DFT results

Formula & Case & Theory & Remark & ⁶⁷Zn NQCC (C_Q) [MHz] & EFG tensor asymmetry \\
\hline
amorphous InGaZnO4 (cooled at 270 K/ps) & Zn atom (bonded to 5 O; 2.93 Å from the defect) at interstitial H (charge +1; as a hydroxyl; nearest metals Ga at 2.5 Å, Ga at 2.6 Å, Ga at 2.7 Å, In at 2.8 Å and Zn at 2.8 Å) & r2SCAN meta-GGA & such values missed their lab check; a learned potential made the glass & -12.8 & 0.82 \\